First-principles data

NbFePd₁₄ (space group P4/mmm) was studied in r2SCAN meta-GGA, where its density of electronic states g(E) within roughly 0.4 eV on either side of the Fermi level equals 0.914 states/eV per atom, its spin polarisation near the Fermi level equals -13.35 % and its max. atomic spin moment ms equals 3.608 μB.